## Hf0.5Zr0.5O2/SiO2/Si(001), Si atom (bonded to 3 O at 1.62 to 1.65 Å and 1 Si at 2.42 Å; 1.6 Å from the defect's centre; 2.6 Å into the amorphous SiO2 from the Si/SiO2 interface at the channel's lower face) at an O vacancy (charge 0; 2.3 Å into the amorphous SiO2 from the SiO2/Hf0.5Zr0.5O2 interface nearest the channel's lower face) in a stack
r²SCAN ΔSCF on HSE06 geometries results
remark: atoms' shifts narrowly missed their lab check; one small model of the interface; includes a wider rearrangement of the stack; the frozen core made Si's shifts 12% too large in test molecules; includes this model's interface dipole
BE(Si 2p) − mean BE(Si 2p inside defect-free Si): 2.99 eV